Calculated properties

When a (100)-oriented surface of Rh-Ga compound Rh₃Ga₄ in P4/mmm is calculated with r²SCAN+rVV10, the E_surf is 1.50 J/m^2.